Q: What does r²SCAN+rVV10 give for an S vacancy with added NH near the interface of amorphous SiO2 on monolayer MoS2 (1.5 Å into the monolayer MoS2 from interface 1) (remark: one site in one model; this method missed its lab check)?
A: The N–H bond length in charge state 0 is 1.018 Å, the harmonic N–H stretching wavenumber in charge state 0 is 3470 cm⁻¹, the anharmonic ν(N-H), q = 0 is 3316 cm⁻¹, the harmonic N-D bond-stretching wavenumber, charge state q = 0 is 2535 cm⁻¹ and the N-D local vibrational mode (LVM) frequency with anharmonic correction, charge state 0 is 2453 cm⁻¹.